First-principles data

HSE06 ΔSCF on r2SCAN+rVV10 geometries gives a Cl atom (in Cl4W; bonded to W) of the adsorbed product of the step O-H* + WCl5 → O-WCl4* + HCl on hydroxylated (1̄11) face of monoclinic-phase HfO₂ bearing 2.3 terminal and 2.3 bridging OH groups per square nanometer (coverage 0.76 per nm²) (remark: its lab check passed, but had no case like this; the product may have lower forms) a Cl 2p3/2 BE (vs. E_vac of the adsorbate-free surface, one-point calibration to experiment) of 203.47 eV.